DFT results

bare Rh(111), surface Rh atom (bonded to 9 Rh, and to Cl of the adsorbate; 0.1 Å above the adsorbate-free surface's top heavy atom; one of 4 alike) beside intact adsorbed TaCl5, coverage 1.01 per nm² by PBEsol ΔSCF on r2SCAN+rVV10 geometries (remark: its lab check passed, but had no case like this) -> rhodium 3d5/2 electron binding energy below the Fermi level after calibration against a single experimental peak 306.83 eV, Rh 3d5/2 BE shift from the substrate signal -0.38 eV